First-principles data

Crystal	Space group	Theory	Remark	Energy of formation [eV/atom]
orthorhombic ordered PbSe₀.₅Te₀.₅	Pmmn, no. 59	GGA-PBEsol	-	-0.44
cubic intermetallic Cu₃In	Pm3̄m, no. 221	HSE06 hybrid DFT	doubtful: it includes the strain energy of another functional's geometry	-0.03
cubic platinum aluminum silicide PtAlSi	F4̄3m, no. 216	GGA-PBEsol	-	-0.76
hexagonal C2 N3 Nb4 V1	P6̄m2, no. 187	GGA-PBEsol	-	-0.88
rhombohedral mercury copper sulfide Hg₂Cu₃S₅	R3m, no. 160	PET-OMat-S (machine-learned potential)	-	-0.10
rhombohedral ordered Cd₀.₂₅Hg₀.₇₅S₀.₇₅Te₀.₂₅	R3m, no. 160	r2SCAN meta-GGA	-	-0.33
tetragonal O1 Sb2 Yb4	I4/mmm, no. 139	HSE06 hybrid DFT	-	-1.67
rhombohedral ordered ZnS₀.₄Se₀.₆	R3̄m, no. 166	SevenNet-0 (machine-learned potential)	-	-0.44
CuAl2-type CuIn₂	-	HSE06 hybrid DFT	-	-0.05
triclinic lanthanum yttrium sulfide La₃YS₈	P1, no. 1	PET-OMat-S (machine-learned potential)	-	-1.81
TlKF2	R-3m	DFT-LDA	-	-2.31
tetragonal ordered Zr₂Sn₀.₂₅Ge₀.₇₅	I4mm, no. 107	PET-OMat-S (machine-learned potential)	-	-0.60